Computed values

Formula; Symmetry; Case; Theory; Remark; Result
RhAl₈; I4/mmm, No. 139; -; r2SCAN+SOC; -; formation enthalpy -0.23 eV per atom
Sc₂WBiO₈; Cmmm, No. 65; S incorporated on the O sublattice (S(O)) (next to 2 Sc and 1 W), 1 in every 16 substituted; DFT-r2SCAN; -; "a 7.057 Å; lattice constant b 6.802 Å; c-axis lattice parameter 6.611 Å; mean distance between the dopant and its 3 nearest neighbours 2.486 Å; volumetric strain based on volume per atom 5.603 %"
ordered PbSe₀.₆Te₀.₄; Immm, No. 71; neutral Pb on the Se site (Pb(Se)) (site 1 of 2), 30-site supercell, all Δμ = 0 relative to the elemental phases; optB86b-vdW; doubtful: it includes the strain energy of another functional's geometry; energy of formation 2.64 eV
tetragonal KNbO₃; -; Ni incorporated on the Nb sublattice (Ni(Nb)), 25% Ni doping; rVV10+U; doubtful: the moment doesn't fit the electron count, so bands are partly filled on this k-mesh; "calculated largest spacing between adjacent energy levels near the Fermi level 1.740 eV; calculated occupied-unoccupied gap 0.000 eV"
BaZn2InSn; -; (100) film, about 9 Å thick (on the ordered crystal's own axes), with Tl for the outermost In; SOGGA; -; vacuum work function 3.53 eV
Hf₂Mo₂C₃; C2/m, No. 12; -; PET-MAD-S 1.6 (machine-learned potential); -; formation enthalpy -0.68 eV per atom
alpha-La₂W₂O₉; -; Sc incorporated on the La sublattice (Sc(La)) (site 1 of 2), 1 in every 4 substituted; r2SCAN+D3(BJ); -; ΔE_sub 2.24 eV
Ti₆CoRu₇Al₂; C2, No. 5; -; DFT-HSE06; -; electronic density of states near the Fermi level (within about 0.4 eV) 0.187 states/eV per atom
Na₂PbGeSe₄; Cm, No. 8; neutral Pb on the Se site (Pb(Se)) (site 2 of 3), 32-site supercell, all Δμ = 0 relative to the elemental phases; SG4; doubtful: it includes the strain energy of another functional's geometry; energy of formation 2.16 eV
Pt₂NiCu₉ (0001); P3̄m1, No. 164; 18.8 Å thick layer; DFT-r2SCAN; -; vacuum work function 4.98 eV
Li₄CuNCl₂; Immm, No. 71; -; DFT-PBEsol; -; formation enthalpy -1.08 eV per atom
rock-salt CrN; Fm-3m; Sc substituting for Cr, 1 in 16; SevenNet-0 (machine-learned potential); not the ground state; ΔE_sub -2.89 eV
CaLa₂ZrO₆ (010); P2₁/c, No. 14; 12.0 Å thick layer; DFT (LDA); -; valence band maximum below the vacuum level 5.66 eV
ordered CdSe₀.₄Te₀.₆; Cm, No. 8; Sb incorporated on the Se sublattice (Sb(Se)), 1 in every 6 substituted; r2SCAN+SOC; doubtful: it includes the strain energy of another functional's geometry; ΔE_sub 2.09 eV
ScGe₂BiSe₅; P3m1, No. 156; Ag incorporated on the Ge sublattice (Ag(Ge)) (site 2 of 2), 1 in every 8 substituted; DFT-HSE06; doubtful: it includes the strain energy of another functional's geometry; ΔE_sub -0.04 eV
Y₅PtS₄; I4/mmm, No. 139; -; DFT-r2SCAN; -; "a 3.939 Å; c-axis lattice parameter 28.35 Å; density ρ 5.795 g/cm³; average nearest-neighbor distance ⟨d_NN⟩ 2.780 Å; minimum distance between any two atoms 2.774 Å"
CaCrP₂O₇; P1̄, No. 2; -; DFT (LDA); not the ground state; maximum site-projected spin moment 3.978 μB
Ca3Ir2B; C2/c; (100) surface, 9.0 Å film; DFT-r2SCAN; -; E_surf 1.13 J m-2
SrPtGa₃; I4mm, No. 107; -; HISS; -; electronic density of states near the Fermi level (within about 0.4 eV) 0.343 states/eV per atom
LuPtSn; P31m, No. 157; neutral Lu-site vacancy (V(Lu)), 27-site supercell, all Δμ = 0 relative to the elemental phases; PET-OMat-S (machine-learned potential); -; energy of formation 3.08 eV
ordered W₀.₂₅Mo₀.₇₅S₁.₅Se₀.₅; Imm2, No. 44; neutral interstitial H atom (Hᵢ), supercell size: 24 atoms; HSEsol; doubtful; "calculated largest spacing between adjacent energy levels near the Fermi level 0.885 eV; total magnetic moment per cell 0.500 μB; maximum site-projected spin moment 0.122 μB"
Zr₅O₈; R3̄m, No. 166; -; BLYP; doubtful: it includes the strain energy of another functional's geometry; formation enthalpy -3.12 eV per atom
MgAl₂O₄ spinel; Fd3̄m, No. 227; Pb incorporated on the Mg sublattice (Pb(Mg)), 1 in every 8 substituted; r2SCAN+D3(BJ); -; "calculated largest spacing between adjacent energy levels near the Fermi level 3.610 eV; calculated occupied-unoccupied gap 3.610 eV"
Ga₆P₅As; P31m, No. 157; -; DFT-HSE06; -; calculated E_g (direct) 1.993 eV